r2SCAN gives Re3Ru5 (P-6m2) a mean atomic volume of 14 Å^3/atom. AM05 gives Cd₃HgS₂Te₂ (P3m1) (-1% uniaxial strain along [0001]) a mean atomic volume of 30 Å^3/atom. SevenNet-l3i5+D3(BJ) (machine-learned potential) predicts that YBiCu2O4 (P-3m1) (1 + 1 superlattice) has a mean atomic volume of 16 Å^3/atom. HSE06+D3(BJ) gives Y4Sb2S3 (P-3m1) a mean atomic volume of 26 Å^3/atom. r2SCAN predicts that Ca₄P₂ClBr (P2/m) has a mean atomic volume of 26 Å^3/atom. r2SCAN+rVV10 predicts that TiNiCuAl (F-43m) has a mean atomic volume of 13 Å^3/atom. vdW-DF-C09 gives Ca₂CN₂I₂ (C2/m) a mean atomic volume of 24 Å^3/atom. PBEsol gives Ni₅In (C2/m) a mean atomic volume of 12 Å^3/atom.